Calculated properties

A 2D sheet of W3S5Te was studied in r²SCAN+rVV10 (remark: doubtful), where its electron affinity equals 3.40 eV.

TaVMoO8 (space group Cm) (-1% uniaxial strain along [001]) was studied in PBEsol, where its hole mass (harmonic mean over directions) equals 2.278 m_e, its energy relative to the unstrained cell equals 0.559 meV/atom and its uniaxial stress, positive in tension equals -1.334 GPa.

BaMoO2S (space group P4/mmm) (on the lattice of SrMoO2S) was studied in WC, where its density of states within about 0.2 eV of the Fermi level equals 0.480 states/eV per atom.

Within PBE, L10 NiCu (space group P4/mmm) is found to have a mean Fermi velocity of 2.971 10⁵ m/s.

Within rSCAN, RhCo2 (space group C2/m) (-3% uniaxial strain along [010]) is found to have a net magnetic moment of 1.52 μB per atom.

delafossite copper indium oxide was studied in HSEsol, where its calculated band gap equals 1.64 eV.

indium mononitride (-3% biaxial strain in the (10-10) plane, other dimensions held) was studied in GFN1-xTB (tight binding), where its energy relative to the unstrained cell equals 18.57 meV/atom and its mean in-plane stress, positive in tension equals -6.088 GPa.

TiSiC2 (space group R3m) was studied in PET-OMat-S (machine-learned potential), where its volume equals 11.9 Å³ per atom.

Within rSCAN, BaSrNb2O6 (space group P4/mmm) is found to have a density of states at the Fermi level of 0.252 states/eV per atom.

Cd2SeTe (space group R3m) was studied in PBE (remark: without LO-TO splitting), where its highest zone-center phonon frequency equals 165 cm⁻¹.

Zn2Ge (space group Fm-3m) was studied in LDA, where its volume equals 16.9 Å³ per atom.

fluorite-type nickel disilicide was studied in GFN1-xTB (tight binding) (remark: without LO-TO splitting), where its highest zone-center phonon frequency equals 184 cm⁻¹.